{"compound": "(110) Pb2CdSnTe4 surface", "space_group": "#99", "system": "9.5 Å slab", "method": "HSE06", "remark": "doubtful: it includes the strain energy of another functional's geometry", "surface energy γ [J/m²]": 0.2}
{"compound": "Rb2Sb2SSe3", "space_group": "#1", "system": "Cs_Rb (next to 1 S and 5 Se), on 1 of 8 sublattice sites", "method": "TM", "remark": "doubtful: it includes the strain energy of another functional's geometry", "energy of substitution [eV]": 0.0}
{"compound": "InGaAl2O6", "space_group": "#148", "system": "Sn_In, on 1 of 4 sublattice sites", "method": "PBEsol", "energy of substitution [eV]": 1.5}
{"compound": "KAsSe2", "space_group": "Cc", "system": "I substituting for Se (site 2 of 4), 1 in 16", "method": "AM05", "total magnetic moment per cell [μB]": 1, "largest single-site spin moment (m_max) [μB]": 0.362}
{"compound": "MgZn6Te7", "space_group": "#160", "system": "neutral Te_Zn (site 6 of 6), 42-atom simulation cell", "method": "PBEsol", "calculated largest eigenvalue gap in the neighborhood of the Fermi level [eV]": 0.672, "calculated E_LUMO − E_HOMO [eV]": 0.672}
{"compound": "zinc blende cadmium monosulfide", "system": "W_Cd, on 1 of 16 sublattice sites", "method": "r²SCAN", "remark": "doubtful", "total magnetic moment per cell [μB]": 0.062, "largest single-site spin moment (m_max) [μB]": 0.067}
{"compound": "YAgSe2", "space_group": "P2/m", "method": "DD-r2SCANH", "calculated band gap [eV]": 2.6}
{"compound": "ordered ZnSe0.6Te0.4", "space_group": "#160", "method": "r²SCAN", "calculated largest eigenvalue gap in the neighborhood of the Fermi level [eV]": 0.970, "calculated E_LUMO − E_HOMO [eV]": 0.970}
{"compound": "Sr2PdAg", "space_group": "#11", "system": "neutral V_Ag, 32-atom simulation cell", "method": "r²SCAN", "average DOS within approximately ±0.4 eV of the Fermi level [states/eV per atom]": 0.463}
{"compound": "CoCu", "space_group": "#166", "method": "LDA", "average DOS within approximately ±0.2 eV of the Fermi level [states/eV per atom]": 0.569, "average band velocity magnitude at EF [10⁵ m/s]": 4.746, "DOS spin polarization near EF [%]": -45.85, "largest single-site spin moment (m_max) [μB]": 1.630}
{"compound": "BC2V6", "space_group": "#148", "method": "HSE06", "average DOS within approximately ±0.4 eV of the Fermi level [states/eV per atom]": 0.453}
{"compound": "Y3CuZn2", "space_group": "P4/mmm", "system": "(101) surface, 9.9 Å film", "method": "HISS", "E_vac − EF [eV]": 3.4}
{"compound": "PtZn7", "space_group": "#225", "system": "Ga_Pt, on 1 of 4 sublattice sites", "method": "PET-OMat-S (machine-learned potential)", "energy of substitution [eV]": 1.7}
{"compound": "purple plague (AuAl2)", "space_group": "Fm-3m", "system": "Zn substituting for Al, 1 in 16", "method": "SCAN", "average DOS within approximately ±0.4 eV of the Fermi level [states/eV per atom]": 0.294}
{"compound": "Sc5AuCu4", "space_group": "P4/mmm", "system": "(101) surface, 12.7 Å film", "method": "SCAN+rVV10", "remark": "doubtful: it includes the strain energy of another functional's geometry", "surface energy γ [J/m²]": 1.8}
{"compound": "Mg5Ag6Al", "space_group": "#12", "system": "neutral V_Mg (site 1 of 3), 24-atom simulation cell", "method": "r2SCAN+D3(BJ)-ATM", "average DOS within approximately ±0.4 eV of the Fermi level [states/eV per atom]": 0.257}
{"compound": "Ag3SiTe4", "space_group": "#31", "system": "neutral V_Ag (site 1 of 2), 32-atom simulation cell", "method": "PBEsol", "average displacement of first-nearest-neighbor atoms away from the defect site [Å]": -0.261, "maximum atomic displacement in the host lattice [Å]": 0.436}
{"compound": "CsMo3S3", "space_group": "P63/m", "system": "(0001) surface, 6.6 Å film", "method": "PBEsol", "surface energy γ [J/m²]": 1.0}
{"compound": "HfZrCN", "space_group": "I-4m2", "method": "HSE06", "remark": "doubtful: it includes the strain energy of another functional's geometry", "ΔHf [eV atom⁻¹]": -1.5}
{"compound": "(11-20) Be2Zn3Se5 surface", "space_group": "#160", "system": "3.8 Å slab", "method": "PBEsol", "E_vac − E_CBM [eV]": 3.1}
{"compound": "LaCoSb2", "space_group": "P4/nmm", "system": "(100) surface, 10.9 Å film", "method": "r²SCAN", "mean nearest-neighbour distance [Å]": 2.796, "height difference between the highest and lowest nuclei in the film [Å]": 9.289, "smallest interatomic separation [Å]": 2.451}
{"compound": "LaNiRuGe2", "space_group": "I-4m2", "method": "r²SCAN", "a [Å]": 4.098, "c lattice constant [Å]": 10.78}
{"compound": "(11-20) NiAgCu4Al2 surface", "space_group": "#160", "system": "10.3 Å slab", "method": "r²SCAN", "remark": "doubtful", "average DOS within approximately ±0.2 eV of the Fermi level [states/eV per atom]": 0.385}
{"compound": "(110) Ni2AgCuIn8 surface", "space_group": "#89", "system": "9.3 Å slab", "method": "r²SCAN", "mean nearest-neighbour distance [Å]": 2.704, "height difference between the highest and lowest nuclei in the film [Å]": 9.064, "smallest interatomic separation [Å]": 2.653}
{"compound": "(11-20) LaAlWO6 surface", "space_group": "#149", "system": "10.1 Å slab", "method": "HSE06", "mean nearest-neighbour distance [Å]": 1.884, "height difference between the highest and lowest nuclei in the film [Å]": 9.567, "smallest interatomic separation [Å]": 1.726}
{"compound": "(110) Zr2Pt2GaSb surface", "space_group": "#122", "system": "4.4 Å slab", "method": "HSE06", "remark": "doubtful: it includes the strain energy of another functional's geometry", "surface energy γ [J/m²]": 1.8}
{"compound": "(010) Mg4La2PtPd surface", "space_group": "#38", "system": "10.7 Å slab", "method": "WC", "average DOS within approximately ±0.2 eV of the Fermi level [states/eV per atom]": 0.750}
{"compound": "Ni3CN", "space_group": "#63", "method": "r²SCAN", "average DOS within approximately ±0.4 eV of the Fermi level [states/eV per atom]": 0.535}
{"compound": "Hf2VTe6", "space_group": "#12", "system": "2D form, thickness 1 layer", "method": "rVV10", "total magnetic moment per atom [μ_B/atom]": 0.2}
{"compound": "BaAgSb", "space_group": "I41md", "system": "(100) surface, 4.7 Å film", "method": "r²SCAN", "surface energy γ [J/m²]": 0.6}
{"compound": "SrVNiAs2", "space_group": "#119", "system": "Cu_Ni, on 1 of 5 sublattice sites", "method": "r²SCAN", "a [Å]": 3.976, "c lattice constant [Å]": 12.61, "average of the 4 shortest interatomic distances from the doping site [Å]": 2.471, "change in cell volume per atom [%]": 0.900}
{"compound": "Cs4Na4Tl4Bi3Sb", "space_group": "#160", "method": "HSE06", "density ρ [g/cm³]": 5.463, "mean nearest-neighbour distance [Å]": 3.346, "a [Å]": 10.60, "c lattice constant [Å]": 20.52, "average distance between Bi and its 6 nearest neighbours [Å]": 3.244, "average distance between Sb and its 6 nearest neighbours [Å]": 3.198}